DFT results

| Compound | Space group | System | Theory | Remark | Result |
|---|---|---|---|---|---|
| Mg3HfPd4 | P4/mmm | - | WC | - | N(E) within ~0.2 eV of E$_{F}$ 0.505 states/eV per atom |
| Sc$_{2}$Se | P6$_{3}$/mmc | - | LDA | - | N(E) within ~0.4 eV of E$_{F}$ 1.345 states/eV per atom |
| Sn$_{5}$Ge$_{4}$Si | Cm | neutral vacant Sn site (site 5 of 5), simulation box of 30 atoms | r²SCAN | - | N(E) within ~0.4 eV of E$_{F}$ 0.256 states/eV per atom |
| Al2InGa5As7Sb | Pm | - | MACE-MPA-0+D3(BJ) (machine-learned potential) | - | B$_{0}$ 68 GPa |
| MnCo$_{3}$B$_{2}$ | Fmm2 | (110) slab, 7.2 Å thick layer | PBEsol | - | N(E) within ~0.2 eV of E$_{F}$ 0.842 states/eV per atom; spin polarization near E$_{F}$ -14.41 %; max. atomic spin moment m$_{s}$ 3.031 μB |
| Nb$_{3}$Au$_{2}$ | I4/mmm | La-for-Nb substitution (next to 5 Au and 9 Nb), 1/15 substitution | r2SCAN+SOC | - | N(E) within ~0.4 eV of E$_{F}$ 0.671 states/eV per atom |
| MnRh$_{2}$Ga$_{4}$ | P4/mmm | neutral vacant Ga site, simulation box of 28 atoms | r²SCAN | - | average outward displacement of the defect's nearest neighbors -0.028 Å; maximum host-atom displacement Δr$_{max}$ 0.156 Å |
| NiTaO$_{4}$ | I4$_{1}$md | (100) slab, 9.8 Å thick layer | PBEsol+U | - | ionization potential (IP) 7.21 eV |
| SnHgS$_{2}$ | P$\bar{3}$m1 | (11$\bar{2}$0) slab, 10.9 Å thick layer | SOGGA | - | vacuum work function 4.57 eV |
| tetragonal Mo1 O12 Ru1 Sr4 Ti2 | I4/mmm, tetragonal | - | SevenNet-0 (machine-learned potential) | - | max. Γ phonon freq. (computed cell) 733.1 cm⁻¹; mixing energy relative to Sr$_{2}$TiRuO$_{6}$ and Sr$_{2}$TiMoO$_{6}$ in the P4/mmm structure -4.580 meV atom⁻¹ |
| IrPt$_{4}$Ni$_{5}$ | P4/mmm | (110) slab, 7.6 Å thick layer | PBEsol | - | N(E) within ~0.2 eV of E$_{F}$ 1.710 states/eV per atom; spin polarization near E$_{F}$ -27.89 %; max. atomic spin moment m$_{s}$ 0.750 μB |
| MgB$_{4}$ | Pnma | Lu-for-Mg substitution, 1/8 substitution | PBEsol | - | theoretical E$_{gap}$ (HOMO-LUMO) 0.000 eV |
| KNaSmNbO$_{5}$ | P4/nmm | (100) slab, 8.5 Å thick layer | MACE-MPA-0 (machine-learned potential) | - | surface formation energy 0.75 J m-2 |
| Co$_{2}$AgCu | R$\bar{3}$m | - | PBEsol | - | stiffness matrix element C12 147.2 GPa; stiffness matrix element C13 97.13 GPa; stiffness matrix element C33 277.0 GPa; stiffness matrix element C44 57.25 GPa; max. atomic spin moment m$_{s}$ 1.703 μB; Poisson's ratio (Voigt–Reuss–Hill average) 0.327 |
| EuI2 | P21/c | - | TM | - | max. atomic spin moment m$_{s}$ 6.581 μB |
| Mn3Ge | I4/mmm | neutral Mn-on-Ge antisite, 32-atom cell, Mn-rich | WC | doubtful: it includes the strain energy of another functional's geometry | ΔE$_{f}$ 0.14 eV |